At the PBEsol on HSE06 geometries level, vanadium (V, which isn't a vacancy) on La's site in hexagonal La2O3 (P-3m1) (charge 0, spin 1, about C3v symmetry, nucleus: O with 1 V at 1.91 Å and 3 La at 2.51 to 2.57 Å, 1.91 Å from the atom with the most spin, mean of 3 alike) shows an isotropic ¹⁷O HFCC of 3.23 MHz, an axial component of the ¹⁷O hyperfine tensor, (A∥ − A_iso)/2 of -3.28 MHz, a CQ(¹⁷O) of 1.13 MHz and a spin density integrated over the atom's Voronoi cell of 0.023 electrons.
According to DFT-r2SCAN, SiO2 (P42/mnm, No. 136) (rutile-type, [001] uniaxial tension, all other stress components relaxed) (remark: past the first instability in r2SCAN) has a relative change in volume ΔV/V0 under 17.5% tensile strain of 8.2 %, a relative change in volume ΔV/V0 under 20% tensile strain of 9.6 %, a relative change in volume ΔV/V0 under 22.5% tensile strain of 11.1 %, a relative change in volume ΔV/V0 under 25% tensile strain of 12.7 %, a relative change in volume ΔV/V0 under 27.5% tensile strain of 14.3 % and a relative change in volume ΔV/V0 under 30% tensile strain of 16.1 %.
According to HSE06 on r2SCAN geometries, an O atom (neighbours In at 2.09 Å (which has 6 O), In at 2.13 Å (6 O), In at 2.13 Å (6 O); 2.45 Å from the defect) at an O vacancy holding one H (charge -1; as H on metal; the missing O was bonded to 4 In; nearest metals In at 1.6 Å, In at 2.0 Å, In at 2.3 Å, In at 2.7 Å and In at 3.8 Å) in In-Ga-Zn oxide (amorphous, 4:1:1 metal atomic ratio) (remark: such values missed their lab check; a learned potential made the glass; it may ionize in a larger cell; metals trap two of the electrons, and in HSE06 such forms are almost never as stable as charge +1) has a NQCC C_Q for ¹⁷O of 5.48 MHz and an EFG tensor asymmetry of 0.30.
At the HSE06 on r2SCAN geometries level, a Zn atom (bonded to 4 O; 2.97 Å from the defect) at an O vacancy holding two H (charge +2; as one H on metal and a hydroxyl; the missing O was bonded to 3 In; nearest metals In at 2.0 Å, In at 2.3 Å, In at 2.7 Å, Zn at 2.8 Å and In at 3.5 Å) in amorphous In-Zn oxide (In:Zn = 5:1) (remark: such values missed their lab check; a learned potential made the glass) shows a ⁶⁷Zn NQCC (C_Q) of -26.2 MHz.
According to PBEsol on r2SCAN geometries, an extra Co atom in phosphosilicate glass with one P to eight Si (Fermi level at mid-gap) (remark: not checked against measurements; the glass is a bond-switching model) has a stable charge state q of 1 e.
According to RPBE//rev-vdW-DF2, the surface step CH3OH* → CH3* + OH* on Rh (111) precovered by 1.9 (EtCp) per nm² (lateral cell area: 1.57 nm²) (remark: it binds differently on the clean surface; the clean surface's cell may differ in width) has a ΔEa,app (covered − clean), with gas-phase reference states of 0.37 eV.
At the HSE06 on r2SCAN+rVV10 geometries level, polar orthorhombic Hf0.5Zr0.5O2 (space group 29) with cation-site Sr at 6.25% and compensating O vacancies on 3.12% of the O sublattice ((001) thin film, in-plane biaxial strain 0%, one Hf15Zr15Sr2O62 quasirandom supercell, homogeneous ferroelectric switching with the path passing through the tetragonal polymorph) (remark: not checked against measurements; the tetragonal structure is distorted; the reversed state isn't stable) shows an Eb to reach the tetragonal phase of 26.2 meV per formula unit.
At the harmonic transition-state theory on RPBE//rev-vdW-DF2 level, the reaction Zr(CH3O)(MeCp)(CH3)* → Zr(CH3O)(CH3)* + (MeCp)* on Al-terminated D023-ZrAl3(110) (remark: the barrier may be too low, as DFT didn't follow the whole path; a much lower path may exist) shows a log10 of the forward rate coefficient in s⁻¹ at 200 °C of -0.8, a log10 of the forward rate coefficient in s⁻¹ at 300 °C of 1.7, a log10 of the forward rate coefficient in s⁻¹ at 400 °C of 3.4 and a base-10 logarithm of the per-site reverse rate constant in s⁻¹ at 300 °C and unit coverages of 3.2.
At the RPBE//rev-vdW-DF2 level, cyclo[C(CHCH2)CHCHCHCH] adsorbed on Ni-terminated δ-Ni2Si(100) (axes b < a < c) precovered with 15.3 Si per nm² (lateral cell area: 1.05 nm²) (remark: the same calculation in rev-vdW-DF2 missed its lab check on clean surfaces) shows a formation energy with CH4(g) and H2(g) as reference states of 9.11 eV and a change in adsorption energy relative to the clean surface (positive = weaker binding) of 0.81 eV.
According to optB88-vdW//rev-vdW-DF2, the reaction Mo(C6H6)(CO)3* → Mo(cyclo[CCHCHCHCHCH])(CO)3* + H* on Mo(110) precovered with 11.4 O per nm² (1.75 nm² cell) (remark: the same calculation in rev-vdW-DF2 missed its lab check on clean surfaces' barriers; the layer has a lower arrangement that the search missed; the layer rearranges into a higher form than its reference, and a lower one may exist; any barrier to entering the layer is left out) has an ETS − E(gas-phase reactant) of 0.13 eV.
At the DFT-HSE06 level, a Vac_B-C_B pair in h-BN (P63/mmc, No. 194) (at the measured lattice, charge -1, spin 1/2, about Cs symmetry, nucleus: B with 3 N at 1.39 to 1.47 Å, 1.39 Å from the atom with the most spin) (remark: in a test radical the isotropic part was over 25% off the all-electron value) shows a smallest-magnitude principal value of the ¹¹B hyperfine tensor of -1.79 MHz, an intermediate-magnitude principal value of A(¹¹B) of -10.1 MHz, a boron-11 HFC principal value (largest in magnitude) of -13.8 MHz and a core-polarization contribution to the ¹¹B isotropic hyperfine coupling constant of 1.67 MHz.
According to r2SCAN+rVV10, polar orthorhombic ZrO2 (space group 29) with cation-site Mg at 6.25% and compensating O vacancies on 3.12% of the O sublattice (in-plane lattice fixed to the polar phase's (001) plane at -2% biaxial strain, most stable orientation of this phase, one Zr30Mg2O62 special quasirandom structure) has an average Bader charge of Mg of 1.76 e, an average Bader charge of Zr of 2.68 e and an average Bader charge of O of -1.35 e.
According to RPBE//rev-vdW-DF2, the reaction Ir(hfac)(CO)2* → Ir(CO)2* + hfac* on Ir(111) precovered with 11.2 Al per nm² (1.61 nm² cell, hfac: hexafluoroacetylacetonate) (remark: the surface itself rearranges; it may split as it lands; the search may have missed a lower arrangement of the layer; the saddle is mainly another motion than the bond's breaking; further bonds break past the saddle) has an Ea from the adsorbed reactant of 0.29 eV.
At the r2SCAN+rVV10//rev-vdW-DF2 level, Ru(acac)2(CO)2 adsorbed on Ru(10-15) precovered with 5.9 O per nm² (1.69 nm² cell, acac: acetylacetonate) (remark: the same calculation in rev-vdW-DF2 missed its lab check on clean surfaces; the layer rearranges into a higher form than its reference, and a lower one may exist; the search may have missed a lower arrangement of the layer) shows an adsorption energy E_ads (negative = bound) of -2.60 eV.
At the HSE06 on r2SCAN geometries level, a Zn atom (bonded to 4 O; 3.50 Å from the defect) at interstitial H (charge +1; as a hydroxyl; nearest metals Zn at 2.3 Å, Zn at 2.5 Å, Zn at 2.5 Å, Zn at 2.6 Å and Zn at 2.7 Å) in a-GaZnO (Ga:Zn = 1:5) (remark: such values missed their lab check; a learned potential made the glass) shows a ⁶⁷Zn NQCC (C_Q) of -22.5 MHz.
According to ωB97M-V/SMD//B3LYP-D4 with no outer waters, the TiF3(OH)2²⁻ ion in water solution (trigonal bipyramid, multiplicity 2) has an ε_HOMO of -6.360 eV, a LUMO energy level (E_LUMO, potentially a diffuse state) of 0.912 eV, a solvation energy ΔE_solv in implicit solvent of -892.0 kJ/mol and a dipole moment relative to the centre of mass of 3.52 D.